r2SCAN+rVV10 gives tricarbonyl(trimethylenemethane)ruthenium adsorbed on a full inhibitor layer of aniline (bound by aniline → C6H6N* + ½ H2; 2.7 per nm²), less one molecule per cell, on bare W(110) (1.48 nm² cell) a shortest Ru–W distance between the molecule and the surface (Ru in the molecule, W in the surface) of 2.76 angstrom, a shortest C–W distance between the molecule and the surface (C in the molecule, W in the surface) of 2.07 angstrom, a height of the precursor Ru atom above the topmost heavy atom of the undisturbed layer of -0.1 angstrom and a Bader net charge of the adsorbate of -1.97 e.